DFT results

Within OFR2, monoclinic HfMnAu$_4$ [C2/m, No. 12] ([010]–[100] shear strain: +4.5%) is found to have a net magnetic moment μ of 0.7 μ_B/atom.
CrIr3 [R-3m] was studied in r²SCAN (remark: doubtful: two programs disagree under PBEsol), where its net magnetic moment μ equals 0.3 μ_B/atom.